Calculated properties

formula & symmetry & functional & mixing enthalpy (reference states: Si and Sn, both in space group Fd$\bar{3}$m) [meV/atom] \\
\hline
Sn$_{3}$Si & #115 & PET-MAD-S 1.6 (machine-learned potential) & 117.3 \\